| formula | case | method | remark | total cross section for ionization by electron impact at 50 eV [Å²] | total cross section for ionization by electron impact at 70 eV [Å²] | total cross section for ionization by electron impact at 100 eV [Å²] | total cross section for ionization by electron impact at 200 eV [Å²] | total cross section for ionization by electron impact at 500 eV [Å²] | total cross section for ionization by electron impact at 1000 eV [Å²] |
|---|---|---|---|---|---|---|---|---|---|
| gaseous Cu(NEtMe) | name: (ethylmethylamido)copper | binary-encounter-Bethe (BEB) theory on G0W0 levels//ωB97X-D3(BJ) | not checked against measurements | 15.1 | 16.1 | 16.0 | 13.5 | 8.54 | 5.38 |